r2SCAN+rVV10 run on a rearranged form of fluorinated wurtzite ZnO(10-10), with F, after adsorbing 3.0 HF per nm², 1.34 nm² cell (remark: a rebuilt layer, which a real surface needn't reach; from a provisional projection) finished: bond-averaged F–Zn ICOHP for added F with 3-fold Zn coordination and at least one bonded Zn more than 0.6 Å above it = -1.11 eV, mean fluorine–zinc bond order from ICOBI for added fluorine that is 3-fold coordinated by zinc and sits over 0.6 Å below at least one of those atoms = 0.11